| Crystal | Method | Remark | Adsorption energy from the free atom (negative if bound) [eV] |
|---|---|---|---|
| a single Ta adatom on Cu(100) under 3% of biaxial tension | RPBE | the same calculation in r2SCAN+rVV10 missed its lab check on metal adatoms; the adatom is metastable, as it's lower once it enters or rearranges the surface; functionals disagree on its spin | -3.955 |